AgPdSe2 (R3m); DFT (r2SCAN); width of hyperbolic range: 0.00 eV; mean interband ε2 from 800 to 2500 nm: 25
Y₂ScTe₃ (Immm, no. 71); r2SCAN+rVV10; width of hyperbolic range: 0.00 eV; mean interband ε2 from 800 to 2500 nm: 7.4
FeCo4Zn2 (Cmmm); DFT (r2SCAN); width of hyperbolic range: 0.00 eV; mean interband ε2 from 800 to 2500 nm: 37
Ca₈MgCu₂ (C2/m, no. 12); DFT (r2SCAN); width of hyperbolic range: 0.00 eV; mean interband ε2 from 800 to 2500 nm: 37